r²SCAN ΔSCF on r²SCAN+rVV10 geometries gives a surface Ga atom (bonded to 4 O, and to O of the adsorbate; 1.9 Å below the adsorbate-free surface's top heavy atom) beside reacted atomic O (turned into HO2 (with OH from the slab, on Ga)) on hydroxyl-terminated beta-Ga2O3 (010) surface carrying 5.8 OH/nm² at terminal sites and 5.8 OH/nm² at bridging sites (coverage 0.73 per nm²) (remark: its lab check passed, but had no case like this; its calibration, in a metal, may not carry over; other products may be lower) a Ga 2p3/2 core-level binding energy (CLBE, from the surface's pre-adsorption vacuum level, aligned to one measured peak) of 1122.58 eV.